Q: What does TM give for LiScI₄ [C2/m, No. 12]?
A: The calculated largest eigenvalue gap in the neighborhood of the Fermi level is 1.645 eV and the calculated E_LUMO − E_HOMO is 1.645 eV.

Task: estimate the r²SCAN+rVV10 result for O substituting for F in SrMnF6 [R-3m] (1 in 24) (remark: doubtful).
Answer: calculated largest eigenvalue gap in the neighborhood of the Fermi level 1.805 eV and calculated E_LUMO − E_HOMO 1.805 eV